formula; case; functional; remark; result
a free-standing (100) film of 8 cation layers cut from tetragonal (P42/nmc) ZrO2; indexed on a 3.6 × 3.6 × 5.2 Å cell, with 2 H2O taken up on each face per 37 Å² cell; r2SCAN+rVV10; "the same calculation in HSE06 missed its lab check; sensitive to the arrangement of H; the k-mesh can miss a band edge"; bulk-referenced ionization potential (average of the two surfaces) 5.62 eV
free-standing Hf0.5Zr0.5O2 slab (parent phase: polar orthorhombic Pca21, orientation: (111), cation layers: 5); polar axis c, Hf and Zr in alternate planes, 1×2 cell, with 3 × (OH⁻ added on the positive face and H⁺ added on the negative face) per 91 Å² cell; r2SCAN+rVV10; "not checked against measurements; sensitive to the arrangement of H; the k-mesh can miss a band edge"; "ionization potential E_vac − E_VBM at the positively polarized surface 6.36 eV; IP on the negative side of the polarization 5.56 eV; electron affinity χ of the positively poled surface 2.44 eV; EA (negative polar face) 1.65 eV; theoretical electronic band gap (counting any surface states) 3.91 eV"
free-standing (100) slab of monoclinic (P21/c) HfO2 with 6 cation layers; with 2 × (O replaced by 2 F) on each face per 27 Å² cell; HSE06 on r2SCAN+rVV10 geometries; "not checked against measurements; the k-mesh can miss a band edge"; "average ionization potential of the two surfaces 7.98 eV; electron affinity averaged over both surfaces 2.37 eV; theoretical electronic band gap (counting any surface states) 5.61 eV"